Crystal; Space group; Method; Result
Cr₃NiAs₄; P2/m, #10; DFT (r2SCAN); "stiffness coefficient c11 159 GPa; stiffness coefficient c12 67.2 GPa; stiffness coefficient c13 75.1 GPa; stiffness coefficient c22 181 GPa; stiffness coefficient c23 77.9 GPa; stiffness coefficient c33 180 GPa"
EuGdAl₃O₇; P2₁, #4; DFT (r2SCAN); "effective electron mass at 14° to the c direction 0.79 m0; electron mass transverse to that direction 0.77 m0"
Rb8O3Br2; P63mc; r2SCAN+rVV10; "E above hull 86 meV atom⁻¹; E_coh 2.71 eV atom⁻¹; mass density 3.03 g/cm³"
Nb3C2; P-3m1; DFT (r2SCAN); "optical absorption per unit volume of a small spherical particle in water between 400 and 700 nm 13 μm²/μm³; optical absorption per unit volume of a small spherical particle in water between 700 and 1350 nm 3.9 μm²/μm³"
K₂LaNb₅O₁₅; P4/mbm, #127; r2SCAN shifted to the HSE06 gap; "direct absorption edge (α = 1 μm⁻¹) 3.94 eV; calculated absorption onset relative to the band gap 0.60 eV; direct absorption edge (α = 10 μm⁻¹) 4.33 eV; direct-transition absorption coefficient α(589 nm) 0.00 per μm; photovoltaic efficiency limit of a 0.5 μm film from direct optical transitions 0.1 %"
Sr₃Al₂Ge₂; C2/m, #12; DFT (r2SCAN); "ε_2^inter(0.5 eV) 8.2; ε_2^inter(0.75 eV) 10; ε_2^inter(1 eV) 12; ε_2^inter(1.25 eV) 15; ε_2^inter(1.5 eV) 15; ε_2^inter(2 eV) 12"
Li2SrCu2As2; R-3m; DFT (r2SCAN); "ε_2^inter(3 eV) 9.4; ε_2^inter(5 eV) 7.5"
Mn5Al; C2/m; DFT (r2SCAN); "stiffness coefficient c11 167 GPa; stiffness coefficient c12 3.9 GPa; stiffness coefficient c13 46.1 GPa; stiffness coefficient c22 186 GPa; stiffness coefficient c23 27.2 GPa; stiffness coefficient c33 156 GPa"